rhombohedral ZnAu<sub>2</sub>Ba (R-3m) | r2SCAN | ρλ along the worst axis 30.3 ×10⁻¹⁶ Ω m²
tetragonal SnGaAu<sub>2</sub>Sr (P4/nmm) | r2SCAN | ρλ along the worst axis 54.7 ×10⁻¹⁶ Ω m²
Ba2Sr4Bi3F2 (I4/mmm) | r²SCAN+rVV10 | ρλ along the worst axis 570 ×10⁻¹⁶ Ω m² | degree of transport spin polarisation 24 %
tetragonal Au<sub>3</sub>PdY<sub>2</sub>Ge<sub>4</sub> (P-4m2) | r2SCAN | ρλ along the worst axis 30.4 ×10⁻¹⁶ Ω m²
monoclinic PtRuLa<sub>4</sub> (C2/c) | r2SCAN | ρλ along the worst axis 35.3 ×10⁻¹⁶ Ω m²
VW5Mo2 (I4/mmm) | r2SCAN | ρλ along the worst axis 9.19 ×10⁻¹⁶ Ω m²
rhombohedral Al<sub>3</sub>Ca<sub>2</sub>Si (R-3m) | r2SCAN | ρλ along the worst axis 17.2 ×10⁻¹⁶ Ω m²
TaCo2Rh (P4/mmm) | r2SCAN | ρλ along the worst axis 14.5 ×10⁻¹⁶ Ω m² | degree of transport spin polarisation -44 %
orthorhombic SnTi<sub>3</sub>C (Cmcm) | r2SCAN | ρλ along the worst axis 38.6 ×10⁻¹⁶ Ω m²
orthorhombic ZnBi<sub>2</sub>F<sub>11</sub> (Ibam) | r2SCAN | ρλ along the worst axis 113 ×10⁻¹⁶ Ω m²
tetragonal In<sub>3</sub>MgBa<sub>4</sub> (P4/mmm) | r2SCAN | ρλ along the worst axis 34.0 ×10⁻¹⁶ Ω m² | degree of transport spin polarisation 7 %
hexagonal Ga<sub>3</sub>RhNi<sub>2</sub>Zr<sub>3</sub> (P-62m) | r2SCAN | ρλ along the worst axis 96.7 ×10⁻¹⁶ Ω m²
Ti2V2Ga3 (Cmmm) | r2SCAN | ρλ along the worst axis 17.0 ×10⁻¹⁶ Ω m² | degree of transport spin polarisation -6 %
AgPd3Se6 (P21/m) | r2SCAN | ρλ along the worst axis 499 ×10⁻¹⁶ Ω m²
NbV2Rh3 (P4/mmm) | r2SCAN | ρλ along the worst axis 18.8 ×10⁻¹⁶ Ω m²
orthorhombic Fe<sub>10</sub>HfY (Pmmm) | r2SCAN | ρλ along the worst axis 20.0 ×10⁻¹⁶ Ω m² | degree of transport spin polarisation 45 %
hexagonal AlZrHf (P6<sub>3</sub>/mmc) | r2SCAN | ρλ along the worst axis 14.9 ×10⁻¹⁶ Ω m²
monoclinic Ni<sub>2</sub>Y<sub>8</sub>S (C2/m) | r2SCAN | ρλ along the worst axis 76.2 ×10⁻¹⁶ Ω m²
monoclinic Pt<sub>2</sub>Rh<sub>3</sub>Fe<sub>4</sub> (C2/m) | r2SCAN | ρλ along the worst axis 16.6 ×10⁻¹⁶ Ω m² | degree of transport spin polarisation 55 %
tetragonal Ir<sub>3</sub>NiSc<sub>2</sub>Si<sub>4</sub> (P-4m2) | r2SCAN | ρλ along the worst axis 43.9 ×10⁻¹⁶ Ω m²
orthorhombic Sc<sub>2</sub>Se (Cmcm) | r2SCAN | ρλ along the worst axis 43.9 ×10⁻¹⁶ Ω m²
monoclinic Sc<sub>4</sub>SiTe (C2/c) | r2SCAN | ρλ along the worst axis 79.9 ×10⁻¹⁶ Ω m²
Ce2MgCu2 (P4/mbm) | r2SCAN | ρλ along the worst axis 25.7 ×10⁻¹⁶ Ω m²
monoclinic GaNiMg<sub>4</sub> (C2/c) | r2SCAN | ρλ along the worst axis 20.7 ×10⁻¹⁶ Ω m²